1. LaIrGeO [#129]: DFT (r2SCAN) volume 18 Å³ per atom
2. Ca5Ni17Ge8(010) surface [#38], spin-unpolarized: DFT (r2SCAN) surface energy σ 1.4 J m-2